Relaxed structures from a DFT study of Y on Ga's site at the threading screw (c-type) dislocation in GaN (P63mc)

They can include metastable forms and reference structures, such as a clean host or a free molecule. Learned potentials proposed many of the starting structures, and made any amorphous part.

The defect in the dipole's cell (Ga335N336Y, charge -2), relaxed in r2SCAN:
672
Lattice="17.5781 -19.2567 2.5678 20.6375 19.2567 -2.5087 0 0 10.3674" pbc="T T T"
N 15.379 13.305 -1.415
N 16.966 10.536 -1.349
N 23.313 10.565 -1.299
N 24.895 13.334 -1.289
N 20.14 10.552 -1.246
N 18.548 13.313 -1.202
N 21.724 13.324 -1.164
N 20.119 16.085 -0.959
N 23.293 16.095 -0.993
Ga 13.749 8.7 -0.927
Ga 26.515 8.742 -0.87
Ga 15.345 11.457 -0.817
Ga 15.342 5.95 -0.661
Ga 24.916 5.99 -0.658
Ga 16.94 8.704 -0.689
Ga 23.327 8.73 -0.658
Ga 24.923 11.482 -0.725
Ga 20.134 8.717 -0.597
Ga 18.535 11.459 -0.627
Ga 21.731 11.471 -0.597
Ga 16.931 14.213 -0.593
Ga 18.539 5.964 -0.507
Ga 21.73 5.979 -0.503
Ga 20.127 14.214 -0.469
Ga 23.321 14.225 -0.51
N 4.253 3.243 -0.253
Ga 16.951 3.214 -0.324
Ga 20.139 3.226 -0.271
Ga 23.315 3.244 -0.329
Ga 18.517 16.961 -0.257
Ga 21.704 16.967 -0.23
Ga 12.198 0.464 0.025
Ga 15.384 0.469 -0.004
Ga 18.566 0.472 0.01
Ga 21.736 0.484 0.021
Ga 24.877 0.516 0
N 32.931 3.27 0.006
N 7.494 3.231 0.053
N 9.262 0.387 0.234
Ga 2.641 2.288 0.232
Ga 17.007 -2.282 0.328
Ga 23.38 -2.263 0.382
Ga 5.83 2.287 0.351
Ga 34.506 2.277 0.393
N 28.244 -3.168 0.464
Ga 13.826 -2.281 0.487
Y 31.245 1.891 0.533
N 9.05 5.952 0.495
N 31.228 5.965 0.51
Ga 26.559 -2.239 0.604
N 29.486 3.258 0.73
N 10.619 8.703 0.686
Ga 24.977 -5.018 0.776
N 8.947 -3.143 0.78
N 10.737 3.217 0.799
N 29.656 8.738 0.756
N 7.43 -5.92 0.926
Ga 12.244 -5.019 0.915
Ga 10.634 -2.24 0.942
Ga 9.051 2.385 0.864
Ga 7.394 5.032 0.867
Ga 32.886 5.019 0.869
N 12.222 5.945 0.965
N 28.049 5.996 0.967
N 13.792 8.696 1.029
Ga 26.566 -7.785 1.071
N 31.375 -3.148 1.104
Ga 8.985 7.779 1.143
N 26.477 8.746 1.084
N 15.39 11.44 1.136
Ga 10.651 -7.765 1.153
Ga 28.151 -4.998 1.166
N 24.896 11.503 1.229
N 5.813 -3.161 1.317
N 15.371 5.921 1.295
N 24.893 5.964 1.296
N 16.963 8.687 1.264
N 23.31 8.725 1.295
N 18.555 11.459 1.325
Ga 29.739 -7.786 1.429
Ga 9.063 -4.98 1.37
N 13.802 3.137 1.437
N 26.455 3.185 1.373
Ga 10.582 5.025 1.384
Ga 29.693 5.034 1.373
N 18.549 5.934 1.447
N 20.137 8.705 1.356
N 21.725 11.481 1.355
N 16.982 14.215 1.357
N 23.31 14.255 1.444
Ga 7.477 -7.765 1.509
N 34.519 -3.16 1.493
Ga 29.747 -2.159 1.496
N 21.725 5.95 1.451
Ga 12.163 7.786 1.528
N 20.141 14.236 1.483
N 16.971 3.166 1.633
N 23.317 3.187 1.627
Ga 28.108 7.823 1.572
Ga 13.756 10.536 1.632
Ga 31.326 -5.02 1.651
N 7.163 -0.37 1.665
N 28.241 0.391 1.713
N 20.147 3.181 1.685
Ga 26.52 10.576 1.728
N 18.557 16.996 1.694
N 21.717 17.003 1.724
Ga 5.877 -5.027 1.789
N 1.024 -0.407 1.85
N 4.165 -0.389 1.805
N 32.832 -0.292 1.824
Ga 26.521 5.066 1.84
Ga 15.345 7.782 1.833
Ga 15.368 13.257 1.816
Ga 7.398 -2.251 1.892
N 36.065 -0.405 1.909
Ga 28.104 2.336 1.888
Ga 13.75 5.027 1.865
Ga 24.927 7.817 1.863
Ga 16.95 10.527 1.881
Ga 23.333 10.563 1.931
Ga 24.929 13.323 1.94
N 29.593 -0.201 1.978
N 12.251 0.286 1.981
N 15.413 0.395 1.952
N 18.587 0.419 1.966
N 21.771 0.426 1.978
N 24.972 0.416 1.962
Ga 18.543 7.791 1.995
Ga 21.737 7.806 2.007
Ga 20.141 10.545 1.984
Ga 18.548 13.281 2.025
Ga 32.897 -2.254 2.106
Ga 12.23 2.219 2.054
Ga 16.947 5.042 2.097
Ga 23.333 5.062 2.097
Ga 21.735 13.303 2.065
Ga 4.25 -2.278 2.188
N 2.621 2.353 2.188
Ga 20.142 5.052 2.168
Ga 23.324 16.059 2.234
N 15.44 -16.027 2.31
N 18.626 -16.02 2.251
N 17.017 -2.335 2.283
N 20.207 -2.325 2.265
N 23.409 -2.322 2.341
Ga 8.806 0.347 2.31
Ga 15.379 2.289 2.319
Ga 24.924 2.318 2.3
N 5.804 2.381 2.3
Ga 20.131 16.042 2.27
N 13.838 -2.361 2.438
Ga 18.56 2.301 2.401
Ga 21.744 2.31 2.404
N 34.437 2.363 2.363
N 17.008 -13.284 2.509
N 20.214 -13.282 2.511
N 18.614 -5.069 2.488
N 21.81 -5.062 2.533
N 18.61 -10.545 2.61
N 17.013 -7.808 2.636
N 20.213 -7.805 2.618
N 15.42 -5.078 2.59
N 26.64 -2.344 2.584
Ga 2.601 0.463 2.588
Ga 5.718 0.476 2.584
N 13.804 -13.268 2.672
N 23.425 -13.288 2.688
N 15.409 -10.542 2.694
N 21.815 -10.545 2.683
N 25.006 -5.052 2.732
Ga 17.004 -0.452 2.704
Ga 20.181 -0.444 2.707
Ga 23.37 -0.432 2.734
Ga 26.579 -0.429 2.749
Ga 34.48 0.461 2.669
Ga 37.655 0.456 2.663
Ga 17.038 -16.977 2.805
N 13.813 -7.811 2.805
N 23.411 -7.801 2.752
Ga 13.845 -0.459 2.758
N 8.961 2.271 2.819
N 31.169 2.454 2.822
N 7.421 5.061 2.821
N 32.847 5.099 2.832
N 25.014 -10.552 2.911
N 12.2 -10.532 2.927
N 12.233 -5.087 2.867
N 10.68 -2.42 2.901
Ga 31.418 0.587 2.906
N 26.599 -7.805 3.026
Ga 18.615 -3.199 2.982
Ga 21.801 -3.189 3.015
Ga 4.202 3.213 2.975
Ga 15.421 -14.223 3.133
Ga 18.61 -14.22 3.063
Ga 21.794 -14.22 3.146
N 10.61 -7.766 3.11
N 28.196 -5.077 3.123
Ga 15.444 -3.209 3.072
Ga 10.719 -0.533 3.11
N 9.03 7.768 3.1
Ga 17.017 -11.468 3.244
Ga 20.202 -11.465 3.241
Ga 17.028 -5.958 3.209
Ga 20.208 -5.95 3.184
Ga 24.997 -3.168 3.183
Ga 18.614 -8.71 3.26
Ga 21.796 -8.707 3.322
Ga 23.389 -5.943 3.307
N 9.011 -4.989 3.33
Ga 7.377 3.18 3.266
Ga 32.846 3.23 3.274
N 10.627 4.975 3.345
N 29.624 5.048 3.332
Ga 13.832 -11.459 3.402
Ga 23.383 -11.468 3.399
Ga 15.432 -8.714 3.351
N 29.785 -7.801 3.386
Ga 13.853 -5.971 3.392
Ga 12.303 -3.237 3.37
N 29.909 -2.487 3.432
Ga 24.972 -8.714 3.532
N 7.433 -7.749 3.466
N 12.204 7.753 3.486
N 28.064 7.811 3.527
Ga 12.239 -8.701 3.583
Ga 26.553 -5.957 3.592
N 31.415 -5.084 3.6
N 13.792 10.525 3.588
Ga 10.65 -11.468 3.702
Ga 10.656 -5.93 3.735
N 5.845 -4.977 3.747
Ga 28.18 -3.246 3.673
Ga 8.979 5.925 3.72
Ga 31.282 5.958 3.729
N 26.486 10.572 3.683
N 27.965 2.275 3.844
N 13.797 4.986 3.822
N 26.457 5.05 3.795
N 15.378 7.762 3.788
N 24.894 7.807 3.817
N 16.969 10.53 3.834
N 15.385 13.29 3.768
Ga 9.064 -8.69 3.916
Ga 28.15 -8.714 3.857
N 7.429 -2.17 3.85
Ga 29.666 3.207 3.95
N 18.554 7.778 3.948
Ga 10.572 8.697 3.914
N 20.145 10.546 3.937
N 23.315 10.564 3.885
N 24.897 13.332 3.895
Ga 29.75 -5.968 4.009
Ga 9.081 -3.162 3.985
N 33.005 -2.271 4.047
N 12.245 2.177 3.998
Ga 10.567 3.14 3.994
N 21.727 7.794 3.959
Ga 29.701 8.727 3.983
N 18.559 13.298 3.978
N 21.727 13.321 4.019
N 4.256 -2.231 4.143
Ga 29.698 -0.718 4.089
N 16.967 5.012 4.052
N 20.139 5.028 4.121
N 23.304 5.042 4.05
Ga 7.479 -5.926 4.154
Ga 12.154 5.931 4.192
Ga 28.103 5.981 4.185
N 20.126 16.078 4.225
N 23.296 16.093 4.19
Ga 31.394 -3.295 4.347
N 15.384 2.247 4.272
N 24.869 2.286 4.25
Ga 13.749 8.697 4.257
Ga 26.518 8.736 4.312
N 18.558 2.265 4.355
N 21.724 2.276 4.358
Ga 15.347 11.447 4.368
Ga 5.897 -3.173 4.543
N 2.648 0.503 4.54
N 5.85 0.536 4.516
Ga 15.343 5.949 4.523
Ga 24.92 5.99 4.526
Ga 16.941 8.7 4.495
Ga 23.329 8.729 4.525
Ga 24.925 11.48 4.458
N 34.504 0.49 4.623
N 37.68 0.495 4.616
Ga 26.502 3.261 4.596
Ga 20.136 8.714 4.587
Ga 18.541 11.45 4.555
Ga 21.733 11.469 4.586
Ga 16.946 14.189 4.586
Ga 34.535 -3.241 4.708
N 13.778 -0.508 4.714
N 16.977 -0.49 4.659
N 20.156 -0.482 4.661
N 23.309 -0.479 4.686
N 26.388 -0.484 4.706
Ga 13.743 3.199 4.66
Ga 18.54 5.963 4.677
Ga 21.731 5.978 4.681
Ga 20.132 14.208 4.714
Ga 23.324 14.223 4.673
N 17.008 -16.913 4.763
N 31.293 0.303 4.76
N 18.6 -3.225 4.937
Ga 7.507 -0.404 4.904
Ga 27.997 0.523 4.906
N 4.249 3.242 4.931
Ga 16.952 3.214 4.86
Ga 20.141 3.226 4.913
Ga 23.321 3.245 4.854
Ga 18.523 16.95 4.922
N 18.606 -14.172 5.017
N 15.395 -3.231 5.028
N 21.802 -3.222 4.972
Ga 4.259 -0.448 5.039
Ga 21.708 16.964 4.952
N 15.407 -14.173 5.09
N 21.801 -14.165 5.099
N 20.211 -5.963 5.138
N 25.01 -3.221 5.143
Ga 1.06 -0.46 5.078
Ga 32.939 -0.543 5.08
Ga 36.092 -0.472 5.134
N 10.464 -0.405 5.091
N 17.008 -11.438 5.198
N 20.208 -11.436 5.194
N 18.61 -8.701 5.213
N 17.007 -5.964 5.163
Ga 12.198 0.464 5.209
Ga 15.383 0.468 5.18
Ga 18.566 0.472 5.194
Ga 21.735 0.484 5.204
Ga 24.876 0.516 5.182
N 7.492 3.231 5.236
N 32.826 3.236 5.248
N 15.407 -8.699 5.304
N 21.813 -8.704 5.276
N 13.797 -5.959 5.348
N 23.415 -5.965 5.263
N 12.168 -3.203 5.333
N 13.807 -11.431 5.357
N 23.409 -11.449 5.353
N 9.262 0.387 5.417
Ga 2.635 2.289 5.415
Ga 15.414 -16.052 5.542
Ga 18.603 -16.048 5.481
N 12.2 -8.695 5.539
N 25.011 -8.721 5.488
Ga 17.007 -2.282 5.512
Ga 20.194 -2.277 5.492
Ga 5.828 2.287 5.534
N 26.611 -5.967 5.55
N 28.233 -3.193 5.632
Ga 23.38 -2.263 5.566
Ga 34.467 2.266 5.578
Ga 17.013 -13.299 5.738
Ga 20.194 -13.295 5.741
N 10.606 -11.45 5.659
N 10.592 -5.93 5.695
Ga 18.611 -5.032 5.718
Ga 13.826 -2.281 5.671
N 9.05 5.95 5.679
N 31.227 5.978 5.689
Ga 18.608 -10.542 5.84
N 28.197 -8.73 5.814
Ga 20.204 -7.786 5.848
Ga 15.427 -5.035 5.821
Ga 21.796 -5.028 5.762
Ga 26.558 -2.24 5.784
Ga 13.834 -13.291 5.895
Ga 23.377 -13.303 5.915
Ga 15.425 -10.541 5.924
Ga 21.792 -10.543 5.912
N 9.02 -8.691 5.872
Ga 17.02 -7.788 5.867
N 29.599 3.214 5.915
N 10.617 8.699 5.87
N 29.655 8.738 5.94
Ga 13.833 -7.787 6.035
Ga 23.388 -7.787 5.98
N 29.791 -5.96 5.966
Ga 24.976 -5.02 5.959
N 8.948 -3.143 5.964
Ga 31.282 2.296 5.973
Ga 9.05 2.385 6.047
N 10.736 3.216 5.983
Ga 24.977 -10.556 6.139
N 7.43 -5.921 6.11
Ga 12.244 -5.019 6.099
Ga 10.634 -2.24 6.125
Ga 7.393 5.031 6.051
Ga 32.877 5.045 6.061
N 12.221 5.943 6.149
N 28.055 5.975 6.14
Ga 12.238 -10.539 6.153
N 13.792 8.692 6.213
Ga 10.65 -7.765 6.337
Ga 26.564 -7.79 6.253
Ga 28.143 -5.017 6.348
N 31.391 -3.181 6.279
Ga 8.983 7.777 6.327
N 26.481 8.738 6.267
N 15.393 11.429 6.321
N 16.965 8.682 6.448
N 24.899 11.5 6.413
N 5.814 -3.162 6.501
Ga 29.703 5.042 6.533
N 15.372 5.919 6.479
N 24.902 5.957 6.482
N 20.14 8.7 6.54
N 23.313 8.721 6.479
N 18.561 11.447 6.508
N 21.728 11.477 6.539
N 16.997 14.182 6.538
Ga 29.739 -7.794 6.613
Ga 9.064 -4.981 6.553
N 13.802 3.136 6.621
N 26.499 3.174 6.553
Ga 10.581 5.024 6.568
N 18.551 5.931 6.631
N 21.729 5.946 6.635
N 23.312 14.253 6.628
Ga 7.478 -7.765 6.693
N 34.545 -3.2 6.661
Ga 29.716 -2.254 6.665
Ga 12.162 7.784 6.712
Ga 28.11 7.811 6.75
N 20.145 14.229 6.667
Ga 31.329 -5.043 6.837
N 7.164 -0.37 6.849
N 16.972 3.165 6.816
N 23.33 3.184 6.81
Ga 13.755 10.531 6.816
N 28.224 0.351 6.879
N 20.152 3.179 6.869
Ga 26.522 10.571 6.911
N 18.559 16.982 6.877
N 21.72 17 6.907
Ga 5.878 -5.028 6.972
N 1.032 -0.41 7.033
N 4.168 -0.389 6.989
N 32.946 -0.431 7.018
Ga 13.75 5.026 7.049
Ga 26.53 5.056 7.028
Ga 15.346 7.78 7.017
Ga 24.93 7.812 7.046
Ga 15.371 13.246 6.999
Ga 7.399 -2.252 7.075
N 36.085 -0.417 7.092
N 15.413 0.395 7.136
N 18.587 0.419 7.149
N 24.969 0.414 7.145
Ga 28.142 2.29 7.056
Ga 16.952 10.521 7.065
Ga 23.336 10.56 7.115
Ga 24.931 13.321 7.123
N 29.494 -0.336 7.202
N 12.251 0.285 7.165
N 21.771 0.426 7.161
Ga 12.23 2.218 7.238
Ga 18.544 7.788 7.179
Ga 21.739 7.802 7.191
Ga 20.145 10.538 7.169
Ga 18.557 13.265 7.211
Ga 21.739 13.299 7.249
Ga 32.928 -2.34 7.294
Ga 16.948 5.041 7.281
Ga 23.337 5.06 7.281
N 18.615 -16.019 7.436
Ga 4.251 -2.278 7.371
N 20.206 -2.325 7.448
N 2.624 2.352 7.37
Ga 20.144 5.051 7.352
Ga 23.326 16.057 7.418
N 15.406 -16.023 7.498
N 17.017 -2.335 7.467
N 23.406 -2.322 7.525
Ga 8.807 0.347 7.493
Ga 15.38 2.288 7.503
Ga 24.942 2.316 7.479
N 34.463 2.336 7.537
N 5.805 2.381 7.483
Ga 20.137 16.036 7.452
N 13.838 -2.361 7.622
Ga 18.562 2.301 7.585
Ga 21.75 2.31 7.587
N 17.004 -13.285 7.693
N 20.212 -13.282 7.695
N 18.613 -5.069 7.672
N 21.808 -5.063 7.717
Ga 31.36 0.441 7.748
N 18.609 -10.546 7.794
N 17.012 -7.809 7.82
N 20.212 -7.806 7.802
N 15.42 -5.079 7.774
N 26.635 -2.349 7.764
Ga 2.605 0.463 7.771
Ga 5.72 0.476 7.768
Ga 37.664 0.451 7.845
N 13.798 -13.277 7.852
N 23.423 -13.29 7.871
N 15.407 -10.545 7.878
N 21.814 -10.546 7.867
N 23.409 -7.803 7.935
N 25.002 -5.056 7.915
Ga 13.845 -0.459 7.942
Ga 17.004 -0.452 7.888
Ga 20.181 -0.444 7.891
Ga 23.368 -0.431 7.919
Ga 26.57 -0.433 7.929
Ga 34.497 0.433 7.859
Ga 17.02 -16.972 7.986
N 13.814 -7.811 7.988
N 8.961 2.272 8.002
N 31.238 2.371 8.002
N 7.421 5.062 8.005
N 32.843 5.098 8.007
N 25.012 -10.556 8.094
N 12.2 -10.531 8.11
N 12.233 -5.088 8.051
N 10.68 -2.42 8.085
Ga 18.607 -14.22 8.247
N 26.593 -7.815 8.209
Ga 18.615 -3.199 8.166
Ga 21.799 -3.189 8.199
Ga 4.205 3.214 8.158
Ga 15.418 -14.223 8.321
Ga 21.793 -14.22 8.329
N 10.61 -7.767 8.294
N 28.18 -5.103 8.305
Ga 15.444 -3.209 8.256
Ga 10.719 -0.533 8.294
N 9.03 7.769 8.284
Ga 17.016 -11.469 8.428
Ga 20.201 -11.465 8.425
Ga 18.613 -8.711 8.444
Ga 17.028 -5.958 8.393
Ga 20.207 -5.951 8.368
Ga 24.993 -3.171 8.364
Ga 7.377 3.18 8.45
Ga 32.909 3.219 8.44
Ga 15.431 -8.715 8.534
Ga 21.795 -8.708 8.506
Ga 23.385 -5.944 8.491
N 9.011 -4.989 8.514
N 10.627 4.976 8.529
N 29.61 5.08 8.492
Ga 13.83 -11.461 8.586
Ga 23.382 -11.47 8.583
N 7.433 -7.75 8.65
N 29.783 -7.811 8.569
Ga 13.853 -5.971 8.575
Ga 12.303 -3.237 8.554
N 29.883 -2.587 8.584
Ga 24.968 -8.719 8.716
N 12.204 7.754 8.67
N 28.059 7.818 8.706
Ga 12.239 -8.7 8.767
Ga 26.542 -5.971 8.779
N 31.416 -5.113 8.785
N 13.791 10.53 8.772
Ga 10.65 -11.459 8.889
Ga 10.656 -5.93 8.919
N 5.846 -4.978 8.93
Ga 28.154 -3.278 8.867
Ga 8.979 5.927 8.904
Ga 31.286 5.953 8.922
N 26.485 10.575 8.865
Ga 28.147 -8.719 9.041
N 7.429 -2.17 9.034
N 27.934 2.244 9.008
N 13.797 4.987 9.006
N 26.459 5.045 8.985
N 15.377 7.765 8.972
N 24.894 7.807 9
Ga 9.063 -8.689 9.1
N 18.553 7.78 9.132
N 21.725 7.796 9.143
Ga 10.572 8.7 9.098
Ga 29.745 -5.979 9.192
Ga 9.081 -3.162 9.169
N 33.03 -2.387 9.229
Ga 29.659 -0.807 9.204
N 12.245 2.177 9.182
Ga 10.567 3.141 9.177
Ga 29.541 3.296 9.151
N 16.966 5.013 9.235
N 23.302 5.041 9.233
Ga 29.701 8.728 9.167
Ga 7.479 -5.927 9.338
N 4.257 -2.232 9.326
N 20.138 5.028 9.304
N 24.859 2.281 9.43
Ga 12.154 5.933 9.376
Ga 28.088 6.004 9.385
Ga 31.376 -3.321 9.534
N 15.384 2.247 9.456
N 18.557 2.265 9.538
N 21.721 2.275 9.54
N 31.319 0.016 9.596
Ga 5.898 -3.174 9.726
N 2.648 0.502 9.724
N 5.85 0.536 9.7
N 16.977 -0.49 9.843
N 20.157 -0.482 9.845
N 34.49 0.46 9.817
N 37.678 0.488 9.8
Ga 13.743 3.2 9.844
Ga 26.486 3.252 9.786
N 17.018 -16.917 9.942
Ga 34.56 -3.287 9.904
N 13.778 -0.508 9.898
N 23.311 -0.479 9.871
N 26.393 -0.484 9.892
N 18.6 -3.225 10.12
Ga 7.507 -0.404 10.087
Ga 28.014 0.492 10.108
N 18.605 -14.172 10.201
N 15.395 -3.231 10.212
N 21.803 -3.223 10.155
Ga 32.939 -0.645 10.166
Ga 4.26 -0.449 10.223
N 15.404 -14.178 10.276
N 21.801 -14.165 10.283
N 17.007 -5.965 10.347
N 20.212 -5.963 10.322
N 25.011 -3.22 10.326
Ga 1.06 -0.464 10.262
Ga 36.091 -0.484 10.317
N 10.464 -0.405 10.275
N 17.007 -11.439 10.381
N 20.209 -11.436 10.378
N 18.61 -8.701 10.397
N 23.416 -5.964 10.447
N 13.806 -11.434 10.54
N 23.409 -11.448 10.537
N 15.406 -8.7 10.488
N 21.814 -8.704 10.46
N 13.797 -5.959 10.531
N 12.168 -3.203 10.517
Ga 15.43 -16.061 10.721
Ga 18.608 -16.049 10.663
N 12.2 -8.696 10.723
N 25.013 -8.718 10.672
N 26.615 -5.96 10.738
Ga 20.194 -2.277 10.676
N 10.606 -11.454 10.846
Ga 17.012 -13.3 10.922
Ga 20.195 -13.294 10.925
N 10.592 -5.93 10.878
Ga 18.611 -5.032 10.902
Ga 21.797 -5.028 10.946
Ga 18.608 -10.543 11.024
N 28.197 -8.727 10.999
Ga 20.204 -7.786 11.032
Ga 15.427 -5.036 11.004
Ga 13.831 -13.293 11.085
Ga 23.377 -13.302 11.098
Ga 15.425 -10.542 11.108
Ga 21.793 -10.542 11.096
N 9.02 -8.691 11.056
Ga 17.02 -7.788 11.05
Ga 13.833 -7.787 11.219
Ga 23.389 -7.786 11.165
N 29.792 -5.951 11.15
Ga 24.978 -10.554 11.323
Ga 12.238 -10.54 11.338
